DFT results

With DFT (r2SCAN), we obtain for KNi3GaS2 (R-3m) a volume of 19.8 Å^3/atom.
Calculations on HfReSi (P-62m) with DFT (r2SCAN) yield a volume of 15.7 Å^3/atom.
With DFT (PBEsol), we obtain for SrCa3Pd (P4/mmm) (wavelength: 633, thickness: 10) a chroma C* of 9, an integrated solar absorptance A_sol of an optically flat surface of 34 %, a light transmittance τ_v of a layer of thickness 10 nm under daylight illumination of 56 %, an energy width of the hyperbolic regime of 0.00 eV, a reflectivity difference ΔR between polarisations at λ = 633 nm of 5 points and a ⟨σ_abs⟩/V over the 400–700 nm band for a small sphere in H₂O of 56.7 μm² per μm³.
With hybrid DFT (HSE06), we obtain for orthorhombic perovskite sodium magnesium hydride a theoretical E_g (direct) of 4.53 eV.
Calculations on Tl2InCrI6 (R-3) with DFT (r2SCAN) yield a magnetization M of 0.00 μB/atom.
Calculations on Ca2MgIn3 (P3m1) with DFT (PBEsol) yield a theoretical E_g of 0.00 eV.
With DFT (r2SCAN), we obtain for TaRh2B2 (P3_1) (wavelength: 633, thickness: 10) a chroma C* of 2, an integrated solar absorptance A_sol of an optically flat surface of 46 %, a light transmittance τ_v of a layer of thickness 10 nm under daylight illumination of 13 %, an energy width of the hyperbolic regime of 0.00 eV and a reflectivity difference ΔR between polarisations at λ = 633 nm of 3 points.
With DFT (r2SCAN), we obtain for SrPtC3 (P6/mmm) a magnetization M of 0.00 μB/atom.
Calculations on HgHfO3 (R-3c) with DFT (r2SCAN) yield a ΔH_f of -2.37 eV per atom.
With PET-OMat, anharmonic (SCPH), on a structure that the potential relaxed and DFT didn't, we obtain for LaRhSeO6 (P312) (temperature: 300) a minimum static SCPH frequency in the supercell at room temperature with a machine-learning interatomic potential of 45 cm-1, a static ω of the softest cell-doubling phonon (T = 300 K, SCPH, ML potential) of 45 cm-1, a lowest static optical phonon frequency at Γ, if that mode is polar (SCPH, ML potential, 300 K) of 111 cm-1, a lattice anharmonicity σ from SCPH calculations at room temperature with a machine-learned force field of 0.22, a vibrational free energy at room temperature from SCPH with a machine-learned potential of 36.3 meV per atom and a temperature above which the structure is dynamically stable by SCPH with a machine-learning interatomic potential of 0.0 K.
With r2SCAN+rVV10 with independent particles and HSE06's gap, at long wavelengths, we obtain for technetium heptoxide (Pbca) an IPA birefringence Δn(0) in the static limit of 0.105 and a static refractive index in the independent-particle approximation of 2.21.
Calculations on KFeSe2 (C2/m) with hybrid DFT (HSE06) yield a theoretical E_g (direct) of 2.21 eV.
Calculations on LaSnSbO6 (P312) with hybrid DFT (HSE06) yield a magnetization M of 0.00 μB/atom.
With r2SCAN+rVV10, we obtain for NaLiZnTe2 (P3m1) a volume of 25.7 Å^3/atom.
Calculations on SrCaPt2P2 (P-3m1) with r2SCAN+rVV10 yield a ΔH_f of -1.23 eV per atom.
Calculations on La4Th (I4/mmm) with anisotropic Eliashberg theory in PBEsol yield a critical temperature within the anisotropic Migdal–Eliashberg formalism of 9.9 K.